crystal, space group, case, theory, remark, result
HfZrO4, Pc, "F on O's site next to Mg on Hf's site, polar orthorhombic phase, Hf and Zr in alternate (001) planes, charge 0, spin 1/2, on the O site with 1 Hf and 2 Zr at a mean 2.11 Å, about C1 symmetry", PBEsol on HSE06 geometries, this charge is never the stable one, total spin-up minus spin-down population of the F atoms 0.00 electrons; total spin-up minus spin-down population of the Hf atoms -0.01 electrons; total spin-up minus spin-down population of the Mg atoms 0.00 electrons; total spin-up minus spin-down population of the O atoms 1.03 electrons; total spin-up minus spin-down population of the Zr atoms -0.02 electrons
GaN, -, "Zn_Ga–F_i center, Q = -1, S = 1/2, point group ~Cs", r2SCAN on HSE06 geometries, -, total spin-up minus spin-down population of the F atoms 0.07 electrons; total spin-up minus spin-down population of the Ga atoms -0.02 electrons; total spin-up minus spin-down population of the N atoms 0.94 electrons; total spin-up minus spin-down population of the Zn atoms 0.00 electrons
monoclinic HfO2, -, "F_O–Nb_Hf center, defect charge 0, spin quantum number 1, O lattice site coordinated to 3 Hf, ⟨d⟩ = 2.08 Å, point symmetry approx. C1", PBEsol on HSE06 geometries, -, total spin-up minus spin-down population of the F atoms 0.06 electrons; total spin-up minus spin-down population of the Hf atoms 0.15 electrons; total spin-up minus spin-down population of the Nb atoms 1.36 electrons; total spin-up minus spin-down population of the O atoms 0.42 electrons